Calculations on a shorted capacitor of tetragonal (P4mm) PbTiO3 (001) between Au(001) electrodes (17 cation planes thick, ending in TiO2, fcc Au strained to fit the film, abrupt single-domain model, planes counted from the interface that the polarization points away from) with r²SCAN+rVV10 (remark: not checked against measurements; the electrode is strained by up to 5.7%) yield a layer-averaged cation Bader charge (cation layer 13) of 2.31 e, a layer-averaged cation Bader charge (cation layer 14) of 1.43 e, a layer-averaged cation Bader charge (cation layer 15) of 2.31 e, a layer-averaged cation Bader charge (cation layer 16) of 1.44 e and a layer-averaged cation Bader charge (cation layer 17) of 2.19 e.